Calculated properties

compound; space group; case; method; remark; result
tungsten disulfide (WS2); -; nanosheet, ε_biax = +2.4% in plane; DFT (PBE); -; "strain energy per atom 17.61 meV/atom; mean normal membrane stress (tension positive) 3.802 N/m"
ZrMoSe4; -; nanosheet, ΔL/L0 = +2% along the in-plane direction orthogonal to a shortest lattice vector, other dimensions clamped; GFN1-xTB (tight binding); -; "strain energy per atom 2.503 meV/atom; in-plane uniaxial stress (+ tensile, − compressive) 1.134 N/m"
PtCu4; R-3m; +1.5% biaxial strain in the (0001) plane; WC; doubtful; strain energy per atom 6.484 meV/atom
Sn5Si7; Cm; +1% biaxial strain in the (001) plane; PET-OMAD-S (machine-learned potential); -; "strain energy per atom 1.936 meV/atom; average in-plane stress (σxx + σyy)/2 (tensile > 0) 1.189 GPa"
ordered RbTa0.5Nb0.5O3; P4/mmm; +5.4% shear deformation between [110] and [001]; PET-OMAD-S (machine-learned potential); -; "strain energy per atom 12.15 meV/atom; τ 5.567 GPa"
ZnSiO3; Ibam; +0.75% uniaxial strain along [100]; PET-OMat-S (machine-learned potential); -; "strain energy per atom 0.114 meV/atom; uniaxial stress σ (positive in tension) 0.350 GPa"
Al2Ga4P3As3; P1; -1% uniaxial strain along [010]; DFT (PBEsol); -; "strain energy per atom 0.815 meV/atom; uniaxial stress σ (positive in tension) -1.211 GPa"
Al2InGa3Sb6; P31m; -1.2% biaxial strain in the (0001) plane; DFT (PBEsol); -; "strain energy per atom 3.181 meV/atom; average in-plane stress (σxx + σyy)/2 (tensile > 0) -1.371 GPa"